First-principles data

the reaction CCHCCHCHCC* → CHCCHCHCC* + C* on Ru(10-11) was studied in rev-vdW-DF2, where its C···C distance in the TS, breaking bond equals 1.79 angstrom, its magnitude of the imaginary frequency at the transition state in the rigid-slab approximation equals 295 cm^-1, its Bader charge on the adsorbate in the transition state (net) equals -1.73 e and its change in forward activation energy on including zero-point energy equals -0.09 eV.